Simulation summary

Sn2SeSO8, nanosheet by DFT-PBEsol -> energy of mixing from SnSO4 and SnSeO4 as such sheets 1.628 meV/atom